Crystal, Symmetry, System, Functional, Remark, Surface formation energy [J/m²]
ordered Sc0.8In0.2N, "Immm, #71", "(010) facet, 6.8 Å film", SevenNet-l3i5 (machine-learned potential), -, 0.98
NbRu2Al, P4/mmm, "(110) surface, 8.8 Å film", PW91, doubtful: it includes the strain energy of another functional's geometry, 2.22
InAlAsP, P3m1, "(11-20) surface, 8.2 Å film", LDA, doubtful: it includes the strain energy of another functional's geometry, 0.74
ordered GaP0.8As0.2, "Imm2, #44", "(100) facet, 3.9 Å film", r2SCAN, doubtful: it includes the strain energy of another functional's geometry, 0.67